Simulation summary

In₂AlP₃ (P3m1, no. 156), neutral Al vacancy, 24-atom supercell, elemental reference states
functional: SevenNet-0 (machine-learned potential)
formation energy: 3.4 eV

alpha-quartz GeO₂, neutral Ge vacancy, Ge-rich limit, 27-atom supercell
functional: rSCAN
remark: doubtful: it includes the strain energy of another functional's geometry
formation energy: 12.1 eV

TiSnS4 (P-3m1), neutral S-on-Sn antisite, 24-atom cell, from the pure elements
functional: DFT (LDA)
remark: doubtful: it includes the strain energy of another functional's geometry
formation energy: 1.9 eV

LiCrSi₂O₆ pyroxene (C2/c, no. 15), neutral Si vacancy, 40-atom supercell, elemental reference states
functional: DFT-PBE
formation energy: 8.7 eV

GeSi2C2Sn (P3m1), neutral Sn vacancy, 24-atom cell, from the pure elements
functional: PW91
remark: doubtful: it includes the strain energy of another functional's geometry
formation energy: 3.1 eV

Pb₂SnSe₃ (P2/m, no. 10), neutral Se vacancy (site 2 of 4), 24-atom supercell, elemental reference states
functional: vdW-DF-C09
remark: doubtful: it includes the strain energy of another functional's geometry
formation energy: 2.3 eV

Li₃PS₄ (I4̄2m, no. 121), neutral Li vacancy (site 2 of 2), 32-atom supercell, elemental reference states
functional: SevenNet-l3i5 (machine-learned potential)
formation energy: 2.6 eV

HfGe₂N₄ (R3m, no. 160), neutral Ge on the Hf site (6-fold site), 28-atom supercell, elemental reference states
functional: DFT-PBE
remark: doubtful: it includes the strain energy of another functional's geometry
formation energy: 3.1 eV